crystal & functional & remark & ΔEr (each adsorbed species calculated separately) [eV] \\
\hline
conversion of ZnBr* + H* to Zn* + HBr* over the molybdenum (110) surface & r²SCAN+rVV10//rev-vdW-DF2 & this method puts whole depositions too far uphill & 2.14 \\